Calculated properties

crystal; case; method; remark; reaction energy for separately adsorbed reactants and products [eV]
reaction Al(CH3CH(CH2)CH3)(Me-amd)* → Al(Me-amd)* + CH3CH(CH2)CH3* on Al-terminated Ni2Al3(10-11); Me-amd: N,N'-dimethylacetamidinate; RPBE//rev-vdW-DF2; this method puts whole depositions too far uphill; 0.42
surface reaction HI(a) → H(a) + I(a) over Si-terminated Mo3Si(110) precovered by I at 6.7 per nm²; surface cell area 1.35 nm²; r²SCAN+rVV10//rev-vdW-DF2; not checked against measurements; -0.18